## α-quartz silicon dioxide (P3221), Au at the Si position, q = -3
r²SCAN results
Bader charge of Si (one atom 3.8 Å from the defect's centre): 3.23 e